Task: estimate the r²SCAN+rVV10 result for NSc₂ (I4₁/amd).
Answer: density of states within about 0.2 eV of the Fermi level 0.930 states/eV per atom

Q: What does WC give for Mg₃Y (Pm-3m)?
A: The density of states within about 0.2 eV of the Fermi level is 0.903 states/eV per atom and the mean Fermi velocity is 4.443 10⁵ m/s.

Task: estimate the OFR2 result for HfIn₂Sn (I-4m2).
Answer: density of states within about 0.2 eV of the Fermi level 0.359 states/eV per atom and mean Fermi velocity 5.768 10⁵ m/s

Q: What does MS1 give for orthorhombic tricopper germanide (+1% isotropic strain within the (010) plane)?
A: The density of states within about 0.2 eV of the Fermi level is 0.274 states/eV per atom.

Q: What does mBEEF give for NiPdTi₄ (P4/mmm)?
A: The density of states within about 0.2 eV of the Fermi level is 0.678 states/eV per atom.

Q: What does r²SCAN give for AgBiGa₂Se₂ (I-4m2)?
A: The density of states within about 0.2 eV of the Fermi level is 0.069 states/eV per atom.

Task: estimate the r²SCAN+rVV10 result for Sc3C2 (P-3m1).
Answer: density of states within about 0.2 eV of the Fermi level 0.358 states/eV per atom

Task: estimate the LDA result for Mo3Rh2Co (P-6m2).
Answer: density of states within about 0.2 eV of the Fermi level 0.967 states/eV per atom, spin polarisation near the Fermi level -6.17 % and largest spin moment on one atom 0.246 μB

Q: What does revTPSS give for AlHf₄N₂Zn (P-6m2)?
A: The density of states within about 0.2 eV of the Fermi level is 0.300 states/eV per atom.

Task: estimate the rev-vdW-DF2 result for Lu (P63/mmc).
Answer: density of states within about 0.2 eV of the Fermi level 1.658 states/eV per atom and mean Fermi velocity 2.999 10⁵ m/s

Q: What does LDA give for alpha-titanium (P6₃/mmc)?
A: The density of states within about 0.2 eV of the Fermi level is 1.239 states/eV per atom and the mean Fermi velocity is 2.529 10⁵ m/s.

Task: estimate the r²SCAN result for CaRhSi (P4/nmm).
Answer: density of states within about 0.2 eV of the Fermi level 0.451 states/eV per atom, shear modulus (Hill average) 52.59 GPa, Young's modulus (Hill average) 128.4 GPa, elastic constant C11 179.5 GPa, elastic constant C12 68.35 GPa and elastic constant C13 46.48 GPa